Formula	Symmetry	Case	Theory	Result
orthorhombic LiGdMnO$_{3}$	Cmcm, orthorhombic	-	r2SCAN+U	minimum Li–O interatomic distance 1.96 angstrom; minimum Gd–O interatomic distance 2.26 angstrom; minimum Mn–O interatomic distance 2.33 angstrom
tetragonal Sc$_{2}$MgSiC	P4/mmm, tetragonal	-	HSE06 hybrid DFT	calculated energy gap 0.00 eV
triclinic KCuAuBr$_{6}$	P1, triclinic	-	r2SCAN+U+rVV10	calculated smallest direct band-gap energy E$_{g}$,dir 0.99 eV; calculated band gap with SOC 0.93 eV
RbAcSiSe4	P21/m	-	r2SCAN+rVV10	minimum Si–Se interatomic distance 2.24 angstrom; minimum Ac–Se interatomic distance 3.11 angstrom; minimum Rb–Se interatomic distance 3.52 angstrom
monoclinic Ru$_{2}$Rh$_{4}$Pt$_{3}$	C2/m, monoclinic	99Ru Mössbauer spectrum	r2SCAN meta-GGA	isomer shift (IS) at the Ru site relative to Ru metal -0.14 mm/s; electric quadrupole interaction parameter eQV_zz for ruthenium 0.09 mm/s; V$_{zz}$(Ru) 1.21 ×10²¹ V/m²; electric field gradient asymmetry η at the ruthenium nucleus 0.51
monoclinic La$_{6}$BiSb$_{2}$Se$_{3}$	C2/m, monoclinic	-	r2SCAN+rVV10	intraband plasma frequency 3.39 eV; RMS Fermi velocity 5.63 ×10⁵ m/s; interconnect figure of merit ρλ 24.9 ×10⁻¹⁶ Ω m²; lowest Drude plasma frequency 3.22 eV; maximum plasma energy ħω_p 3.68 eV; resistivity × MFP along the best axis 21.3 ×10⁻¹⁶ Ω m²
CsBCl3	Pnnm	-	r2SCAN+rVV10	effective mass of electrons along the crystallographic a axis 0.70 m_0; conduction-band effective mass along b 0.76 m_0; electron effective mass along c 0.95 m_0
tetragonal Ti$_{3}$P	P4$_{2}$/n, tetragonal	-	r2SCAN meta-GGA	mean Bader atomic volume of titanium 13.3 Å3; mean Bader atomic volume of phosphorus 21.5 Å3
monoclinic Y(OH)$_{2}$Cl	P2$_{1}$/m, monoclinic	-	r2SCAN with spin–orbit coupling	valence-band spin-splitting energy 0.00 meV; k-linear spin-splitting coefficient of the valence band 0.00 eV Å; SOC-induced conduction-band spin splitting 0.00 meV; conduction band spin splitting parameter α$_{c}$ 0.00 eV Å
cubic HfNbMn$_{4}$	F$\bar{4}$3m, cubic	-	r2SCAN meta-GGA	abs(C$_{Q}$) for Nb 35.0 MHz; Nb NQR frequency ν$_{NQR}$ (highest line) 5.62 MHz; V$_{zz}$(Mn) -1.21 ×10²¹ V/m²; electric field gradient asymmetry η at the manganese nucleus 0.07; abs(C$_{Q}$) for Mn 9.63 MHz; Mn NQR frequency ν$_{NQR}$ (highest line) 2.89 MHz
Pt4Sn12Bi	Im-3	-	r2SCAN meta-GGA	per-atom electron population of the occupied Pt(5d) states 9.0; occupied Pt 5d band center relative to the Fermi level -3.74 eV; per-atom electron population of the occupied Sn(5s) states 1.6; occupied Sn 5s band center relative to the Fermi level -7.00 eV; per-atom electron population of the occupied Sn(5p) states 2.4; occupied Sn 5p band center relative to the Fermi level -3.01 eV
cubic BaRhAs	P2$_{1}$3, cubic	-	r2SCAN+rVV10	real part of the dielectric function at 633 nm 6.5; optical dielectric constant (imaginary part, 633 nm) 20
monoclinic Na$_{2}$Rh$_{2}$SnO$_{6}$	C2/m, monoclinic	-	r2SCAN shifted to the HSE06 gap	refractive index in the long-wavelength limit 2.10; high-frequency dielectric constant 4.39; RI at 589 nm 2.16; zero-frequency electronic birefringence Δn(0) 0.284; optical birefringence at 589 nm 0.323; Abbe's number 22
rhombohedral ScHf$_{3}$Fe$_{4}$	R$\bar{3}$m, rhombohedral	-	r2SCAN meta-GGA	volume per atom 15.1 Å^3/atom
rhombohedral TiF	R$\bar{3}$m, rhombohedral	-	r2SCAN+U+rVV10	imaginary part of the interband dielectric function at 3 eV 11; imaginary part of the interband dielectric function at 5 eV 4.3
monoclinic BaPd$_{2}$Sn$_{2}$	P2$_{1}$/m, monoclinic	-	r2SCAN meta-GGA	density of states at the Fermi level with spin-orbit coupling 0.50 per eV per atom